cubic ZnSe, pair made of Zn-site Li and Zn-site Li (LiZn–LiZn), charge 0, Cs symmetry, local vibrational mode: the 4th highest of 4, mainly a stretch of Se-Li by r²SCAN → fraction of the mode's kinetic energy on the defect Li atom that is farther from its nearest Se 0.94, fractional contribution to the mode kinetic energy from a Se neighbour 2.45 Å away from the Li of the defect 0.04, angle of the motion from a ⟨111⟩ direction for the defect's Li with the longer distance to its nearest Se 23 °
calcium fluoride CaF2 (Fm-3m), pair made of Ca-site Y and interstitial H (Y_Ca–H_i), charge 0, C4v symmetry, local vibrational mode: the 3rd highest of 3, mostly of atoms other than the defect's H by r²SCAN (remark: may lie within the host's longitudinal optical band) → mode kinetic energy fraction on F at 2.62 Å from the defect H atom (lower value of 2 such neighbors) 0.03
molybdenite (MoS2) (P63/mmc), pair made of S-site C and Mo-site Re (CS–ReMo), 2H polytype, at the measured lattice, charge +1, Cs symmetry, local vibrational mode: the 3rd highest of 3 by r²SCAN → KE(defect C)/KE(mode) 0.86, greater of the fractional contributions to the mode kinetic energy from the 2 Mo neighbours 2.02 Å away from the C of the defect 0.06, fraction of the mode's kinetic energy on a Mo atom 2.02 Å from the defect's C atom (smaller fraction of 2 such atoms) 0.04, vibration angle of the defect's C atom with respect to the c-axis 21 °
bixbyite Y2O3, pair made of Y-site Al and O-site N (AlY–NO), charge 0, C1 symmetry, local vibrational mode: the highest of 2 by r²SCAN (remark: may lie within the host's longitudinal optical band) → fractional contribution to the kinetic energy of the mode from one oxygen atom located 3.04 Å from the defect nitrogen 0.16, fractional contribution to the kinetic energy of the mode from one oxygen atom located 1.84 Å from the defect aluminum 0.13, KE(defect Al)/KE(mode) 0.12, fractional contribution to the kinetic energy of the mode from one oxygen atom located 2.81 Å from the defect nitrogen 0.10, KE(defect N)/KE(mode) 0.04
monoclinic HfO2 (P21/c), pair made of Hf-site Ba and O-site S (BaHf–SO), charge +4, at a 3-fold site of O, C1 symmetry, local vibrational mode: the highest of 3, mainly a stretch of O-S by r²SCAN → fractional contribution to the kinetic energy of the mode from one oxygen atom located 1.54 Å from the defect sulfur 0.59, KE(defect S)/KE(mode) 0.34
wurtzite GaN (P63mc), Si on Ga's site next to a vacancy of Ga, charge 0, C1 symmetry, local vibrational mode: the 5th highest of 7, in a phonon gap by r²SCAN (remark: the ground state's spin is unsure) → fractional contribution to the mode's kinetic energy from the 3rd largest contributor of 3 nitrogen atoms 1.80 Å from the defect's silicon 0.03, vibration angle of the defect's Si atom with respect to the c-axis 89 °
HfZrO4 (Pc), Sc on Hf's site next to Si on Hf's site, polar orthorhombic phase, Hf and Zr in alternate (001) planes, charge -1, C1 symmetry, local vibrational mode: the 3rd highest of 3 by r²SCAN (remark: the structure may be metastable in r2SCAN; may lie within the host's longitudinal optical band) → KE(defect Si)/KE(mode) 0.36, fractional contribution to the kinetic energy of the mode from one oxygen atom located 1.68 Å from the defect silicon 0.20, fractional contribution to the kinetic energy of the mode from one oxygen atom located 1.69 Å from the defect silicon 0.16, fractional contribution to the kinetic energy of the mode from one oxygen atom located 1.67 Å from the defect silicon 0.07, fractional contribution to the kinetic energy of the mode from one oxygen atom located 1.65 Å from the defect silicon 0.02
CuAu-type In0.5Ga0.5As, pair made of a missing In atom and interstitial H (v_In–H_i), In and Ga in alternate (001) planes (the real alloy is mostly random), charge -1, Cs symmetry, local vibrational mode: the 3rd highest of 3, a bend or wag of H across its bond to As by r²SCAN → KE(defect H)/KE(mode) 0.97, fractional contribution to the kinetic energy of the mode from one arsenic atom located 1.51 Å from the defect hydrogen 0.02, vibration angle of the defect's H atom with respect to the c-axis 32 °
diamond cubic Si (Fd-3m), pair made of B on a lattice site and interstitial Cr (B_Si–Cr_i), charge +1, Cs but nearly C3v symmetry, local vibrational mode: the highest of 2 by r²SCAN → KE(defect B)/KE(mode) 0.88, fractional contribution to the mode kinetic energy from a Si neighbour 2.08 Å away from the B of the defect 0.09, displacement angle θ relative to ⟨111⟩ (defect B) 3 °
wurtzite ZnO (P63mc), Li on Zn's site next to Si on Zn's site, charge +1, Cs symmetry, local vibrational mode: the highest of 8 found about its light atoms, mainly a stretch of O-Si by r²SCAN (remark: further local modes may be missing) → fractional contribution to the kinetic energy of the mode from one oxygen atom located 1.64 Å from the defect silicon 0.50, KE(defect Si)/KE(mode) 0.43, fractional contribution to the kinetic energy of the mode from one oxygen atom located 1.66 Å from the defect silicon 0.04, vibration angle of the defect's Si atom with respect to the c-axis 11 °
4H-SiC, pair made of a Si-on-C antisite defect and Si-site Ti (SiC–TiSi), 4H polytype, charge +3, Cs symmetry, local vibrational mode: the 4th highest of 6, mostly of atoms other than the defect's Si, in a phonon gap by r²SCAN (remark: the ground state's spin is unsure) → fractional contribution to the mode kinetic energy from a C neighbour 1.93 Å away from the Si of the defect 0.26, fractional contribution to the mode kinetic energy from a C neighbour 1.87 Å away from the Si of the defect 0.23, modal kinetic energy fraction (one Si at 2.45 Å from the defect Si) 0.09, fractional contribution to the mode kinetic energy from a C neighbour 1.88 Å away from the Si of the defect 0.06, modal kinetic energy fraction (one Si at 2.44 Å from the defect Si) 0.04
cubic GaAs, pair made of As-site Se and As-site Si (SeAs–SiAs), charge 0, Cs symmetry, local vibrational mode: the 3rd highest of 3, mainly a stretch of Ga-Si by r²SCAN → KE(defect Si)/KE(mode) 0.78, fractional contribution to the mode kinetic energy from a Ga neighbour 2.38 Å away from the Si of the defect 0.14, fractional contribution to the mode kinetic energy from a Ga neighbour 2.36 Å away from the Si of the defect 0.06, displacement angle θ relative to ⟨111⟩ (defect Si) 17 °
α-quartz GeO2 (P3121), Si on Ge's site next to Si on Ge's site, charge 0, C1 symmetry, local vibrational mode: the 8th highest of 16, in a phonon gap by r²SCAN → mode kinetic energy fraction on O at 1.63 Å from the defect Si atom (lower value of 2 such neighbors) 0.03, fractional contribution to the mode's kinetic energy from the 3rd largest contributor of 3 oxygen atoms 1.62 Å from the defect's silicon 0.03, polar angle θ of the displacement relative to c (one Si of the two in the defect) 52 °
cubic InP (F-43m), pair made of In-site Mg and a P-on-In antisite defect (MgIn–PIn), charge -1, C1 symmetry, local vibrational mode: the 10th highest of 14 found about its light atoms, mostly of atoms other than the defect's P and Mg, in a phonon gap by r²SCAN (remark: further local modes may be missing) → modal kinetic energy fraction (one P at 2.23 Å from the defect P) 0.36, modal kinetic energy fraction (one P at 2.26 Å from the defect P) 0.35, modal kinetic energy fraction (one P at 2.28 Å from the defect P) 0.11
diamond-cubic Ge (Fd-3m), S on Ge's site next to interstitial F, at the measured lattice, charge +1, C3v symmetry, local vibrational mode: the only one, mainly a stretch of Ge-F by r²SCAN (remark: the cell may be too small) → KE(defect F)/KE(mode) 0.87, fractional contribution to the mode kinetic energy from a Ge neighbour 1.89 Å away from the F of the defect 0.12, displacement angle θ relative to ⟨111⟩ (defect F) 0 °
hexagonal La2O3, pair made of O-site N and La-site Si (NO–SiLa), charge +3, at a 4-fold site of O, C1 symmetry, local vibrational mode: the 4th highest of 5 by r²SCAN → fraction of the mode's kinetic energy on an O atom 1.63 Å from the defect's Si (larger fraction of 2 such atoms) 0.38, mode kinetic energy fraction on O at 1.63 Å from the defect Si atom (lower value of 2 such neighbors) 0.35, KE(defect Si)/KE(mode) 0.20, fractional contribution to the kinetic energy of the mode from one oxygen atom located 1.65 Å from the defect silicon 0.04, vibration angle of the defect's Si atom with respect to the c-axis 90 °